First-principles data

Task: estimate the HSE06+D3(BJ) result for Ga4BiSb3 (I4mm).
Answer: electronic density of states near the Fermi level (within about 0.2 eV) 0.235 states/eV per atom

Task: estimate the B1WC result for Cd3MgTe3S (Cm, monoclinic).
Answer: theoretical smallest direct gap 1.823 eV

Q: What does GGA-PBEsol give for Mg6SSe2Te3 (Pm, monoclinic)?
A: The bulk modulus K is 42 GPa.

Q: What does HSE give for OsK2O2Br3Cl (Fmm2, orthorhombic)?
A: The average distance from Br to the nearest atom is 2.549 Å.

Task: estimate the CAM-B3LYP result for HgCu2SiS4 (Pc, monoclinic) (+1.5% shear strain between [001] and [010]).
Answer: theoretical band gap 4.77 eV

Q: What does r²SCAN give for SnScMg2 (P4/mmm, tetragonal)?
A: The electronic density of states near the Fermi level (within about 0.2 eV) is 0.351 states/eV per atom and the mean Fermi velocity ⟨v_F⟩ is 6.808 10⁵ m/s.

Task: estimate the WC result for InRh2Cd (R-3m, rhombohedral) (on the lattice of MnRh2In).
Answer: theoretical band gap 0.00 eV

Q: What does r2SCAN+D3(BJ) give for Sb2Ga2Al3As7 (R3m, rhombohedral)?
A: The cell volume per atom is 25.3 Å3/atom.

Task: estimate the GGA-PBEsol result for Cd2BeSe3 (Cc, monoclinic) (remark: without LO-TO splitting).
Answer: ω_max(Γ) 478 1/cm

Q: What does GGA-PBEsol give for Mn2CaAs2 (P-3m1, trigonal) (remark: not the ground state)?
A: The electronic density of states near the Fermi level (within about 0.2 eV) is 0.675 states/eV per atom, the spin polarisation of the electronic states near the Fermi level is 10.41 % and the maximum site-projected spin moment is 2.199 μ_B.

Q: What does DFT-LDA give for AlGa4YP6 (P3m1, trigonal)?
A: The m_h* (harmonic average over directions) is 0.344 m_e.

Q: What does HISS give for HfY2N3 (I4/mmm, tetragonal)?
A: The theoretical band gap is 0.00 eV.

Task: estimate the GGA-PBEsol result for MgLuNO (P4/mmm, tetragonal) (+3% biaxial strain in the (110) plane, other dimensions held) (remark: doubtful).
Answer: average ε_∞ 7.075 and mean long-wavelength refractive index 2.660

In experiments on NaTe (phase not stated), the formation enthalpy is -173.3 kJ/mol, or -0.8981 eV/atom.
Task: estimate the HSE result for NaTe (P63/mmc, hexagonal) (remark: doubtful: it includes the strain energy of another functional's geometry).
Answer: ΔE_f -0.78 eV/atom

Q: What does r²SCAN give for Ba3As2P4N8O6 (P-1, triclinic) (+2.4% uniaxial strain along [001], other dimensions held)?
A: The strain energy is 4.900 meV/atom and the longitudinal stress in uniaxial tension (+) or compression (−) is 4.641 GPa.

Q: What does SevenNet-l3i5 (machine-learned potential) give for ZnAuGe (F-43m, cubic) (remark: without LO-TO splitting)?
A: The ω_max(Γ) is 125 1/cm.

Task: estimate the WC result for BaPbF6 (R-3m) (on the lattice of BaMoF6).
Answer: theoretical band gap 2.60 eV

Task: estimate the PET-OMAD-S (machine-learned potential) result for CsAgTe (P-6m2).
Answer: ΔE_f -0.61 eV/atom

Q: What does r²SCAN give for TaVCu6Zn4 (I4/mmm)?
A: The cell volume per atom is 12.8 Å3/atom.

Task: estimate the rVV10 result for GeSSe (P21/m, monoclinic).
Answer: cell volume per atom 22.1 Å3/atom

Q: What does PET-MAD-S 1.6 (machine-learned potential) give for SnCaBeSiP4 (I-4, tetragonal) (remark: without LO-TO splitting)?
A: The ω_max(Γ) is 468 1/cm.

Q: What does AM05 give for Ba2Sr2P2O (I4/mmm)?
A: The theoretical band gap is 0.56 eV.

Q: What does r²SCAN give for CaSnS3 (Pnma) (remark: without LO-TO splitting)?
A: The ω_max(Γ) is 331 1/cm.

Task: estimate the GGA-PBEsol result for MgAuCsTe2 (Cmme, orthorhombic) (remark: without LO-TO splitting).
Answer: ω_max(Γ) 282 1/cm